Computed values

At the HSE06 ΔSCF on r2SCAN+rVV10 geometries level, a surface Hf atom (bonded to 6 O, and to O of the adsorbate; 3.1 Å below the adsorbate-free surface's top heavy atom) beside reacted hexafluoroacetylacetone (enol) (split into C5HF6O2 (on Hf) and H (on O)) on HfO2 (amorphous, 6.7 surface OH per nm²) (surface coverage 0.84 nm⁻²) (remark: its lab check passed, but had no case like this; one small patch, and a learned potential made the glass; other products may be lower; less sure for a transition metal in a compound) shows a binding energy offset of the hafnium 4f7/2 photoemission peak from the substrate's own peak of 0.69 eV.